Calculated properties

DFT (PBEsol) run on Ca8Co [Fm-3m] (remark: doubtful) finished: average DOS within approximately ±0.2 eV of the Fermi level = 0.779 states/eV per atom
HSE12s run on IrSn2 [Fm-3m], +1.5% biaxial strain in the (110) plane finished: average DOS within approximately ±0.2 eV of the Fermi level = 0.349 states/eV per atom, average Fermi velocity = 8.641 10⁵ m/s
DFT (r2SCAN) run on MgSrSb [I4/mmm], constrained to the CaMgSb lattice finished: average DOS within approximately ±0.2 eV of the Fermi level = 0.225 states/eV per atom
hybrid DFT (HSE06) run on In4AuAgYb2 [Amm2], -1.5% strain applied along the [010] axis (remark: doubtful) finished: average DOS within approximately ±0.2 eV of the Fermi level = 0.257 states/eV per atom
hybrid DFT (HSE06) run on BaGe2 [P6/mmm] finished: average DOS within approximately ±0.2 eV of the Fermi level = 0.440 states/eV per atom
DFT (r2SCAN) run on HfMn2Ga4 [Immm] finished: average DOS within approximately ±0.2 eV of the Fermi level = 0.453 states/eV per atom, spin polarization near the Fermi level = -29.92 %, maximum local spin moment = 3.700 Bohr magnetons
MS-PBEl run on CuZr2Hf [P4/mmm] finished: average DOS within approximately ±0.2 eV of the Fermi level = 0.798 states/eV per atom
DFT (PBEsol) run on Zr2HfN [Cmc21], under biaxial strain of -3% in the (010) plane finished: average DOS within approximately ±0.2 eV of the Fermi level = 0.664 states/eV per atom, strain energy per atom = 27.62 meV/atom, average in-plane stress (tensile positive) = -8.696 GPa
revTPSS run on Fe2RuMo [P4/mmm] (remark: not the ground state) finished: average DOS within approximately ±0.2 eV of the Fermi level = 0.910 states/eV per atom, average Fermi velocity = 3.833 10⁵ m/s, spin polarization near the Fermi level = -33.17 %, maximum local spin moment = 1.179 Bohr magnetons
SOGGA run on Al3PtFe2 [P4/mmm], +1% strain applied along the [100] axis finished: average DOS within approximately ±0.2 eV of the Fermi level = 0.720 states/eV per atom, spin polarization near the Fermi level = -44.89 %, maximum local spin moment = 0.302 Bohr magnetons, strain energy per atom = 0.405 meV/atom, axial stress under uniaxial loading (tensile positive) = 1.089 GPa
AM05 run on Cu4HfSc5 [P4/mmm] finished: average DOS within approximately ±0.2 eV of the Fermi level = 0.860 states/eV per atom
HLE17 run on Zn2Ni2NbTi [P-3m1] finished: average DOS within approximately ±0.2 eV of the Fermi level = 0.660 states/eV per atom
BEEF-vdW run on Ga2CdRh2La3 [Amm2], constrained to the La3Rh2InGa2 lattice finished: average DOS within approximately ±0.2 eV of the Fermi level = 0.823 states/eV per atom
OFR2 run on alpha-PtTi, +2% (100) biaxial strain, out-of-plane dimension fixed finished: average DOS within approximately ±0.2 eV of the Fermi level = 1.007 states/eV per atom, average Fermi velocity = 3.073 10⁵ m/s
DFT (r2SCAN) run on uranium trisilicide [Pm-3m] finished: average DOS within approximately ±0.2 eV of the Fermi level = 0.705 states/eV per atom, average Fermi velocity = 4.411 10⁵ m/s, VRH shear modulus G = 100.7 GPa, E_VRH = 242.1 GPa, elastic stiffness constant C11 = 246.0 GPa, elastic stiffness constant C12 = 80.23 GPa
r²SCAN-L run on Sb2GaP3 [Immm] finished: average DOS within approximately ±0.2 eV of the Fermi level = 0.406 states/eV per atom